{"formula": "Ga4NP2As", "sg": "P3m1", "case": "neutral As vacancy, 32-atom cell, from the pure elements", "xc": "PET-MAD-S 1.6 (machine-learned potential)", "defect formation energy [eV]": 2.4}
{"formula": "PdLi2Br6", "sg": "P-31m", "xc": "rVV10", "bulk modulus [GPa]": 18}
{"formula": "MnCu2AgSe4", "sg": "I-42m", "case": "S substitutional on Se (S_Se), dopant: S, 6.25%", "xc": "r²SCAN", "density of states within about 0.4 eV of the Fermi energy [states/eV per atom]": 0.538, "spin polarisation in the vicinity of the Fermi level [%]": 42.60, "net spin magnetic moment per cell [Bohr magnetons]": 8.155, "maximum atom-resolved spin moment [Bohr magnetons]": 3.306}
{"formula": "Fe4Co6Ni5Pd", "sg": "P1", "xc": "EAM (force field)", "Debye temperature from elastic constants [K]": 369.6}
{"formula": "rock salt ScS", "sg": "Fm-3m", "case": "C substitutional on S (C_S), sublattice concentration 1/16", "xc": "SOGGA", "density of states within about 0.4 eV of the Fermi energy [states/eV per atom]": 0.494}
{"formula": "Sc3Sb2S", "sg": "P-3m1", "case": "(10-10) facet, 13.6 Å slab", "xc": "r2SCAN+SOC", "calculated band gap [eV]": 0.0}
{"formula": "KRuTeO6", "sg": "P312", "case": "neutral K interstitial, 27-atom cell, from the pure elements", "xc": "r2SCAN+D3(BJ)", "remark": "not the ground state; doubtful: it includes the strain energy of another functional's geometry", "defect formation energy [eV]": -3.2}
{"formula": "ordered Ba0.5Sr0.5InI3", "sg": "R3", "xc": "r²SCAN", "volume per atom [Å^3/atom]": 50}